Task: estimate the PBEsol result for ordered Sn0.125Si0.875C in P3m1, #156.
Answer: a-axis length 3.137 Å, length of lattice vector c 20.62 Å, calculated density 3.886 g/cm3 and mean nearest-neighbour distance 1.895 Å